{"compound": "zincblende InP", "space_group": "No. 216", "system": "complex of H in an interstitial position and In-site Be (H_i–Be_In), charge 0, C3v symmetry, local vibrational mode: the 4th highest of 7 found about its light atoms, mostly of atoms other than the defect's H and Be", "method": "r2SCAN meta-GGA", "remark": "further local modes may be missing; may lie within the host's longitudinal optical band", "harmonic wavenumber [cm-1]": 346}
{"compound": "(-111) facet of monoclinic HfO2 hydroxylated to 2.3 terminal and 2.3 bridging OH sites per nm²", "system": "band of the Hf-Cl stretch of Cl bonded to Hf (mixed with the skeletal bend at Hf bonded to three Cl and three O; skeletal bend at Hf bonded to Cl and six O; one mode per cell) at the reacting site after the step O-H* + HfCl4 → O-HfCl3* + HCl, 1.3 nm² cell", "method": "r2SCAN+rVV10", "remark": "such values missed their lab check in r2SCAN+rVV10; the product may have lower forms; less sure, as it couples to atoms that were held", "harmonic wavenumber [cm-1]": 360, "harmonic wavenumber with D in place of H [cm-1]": 357}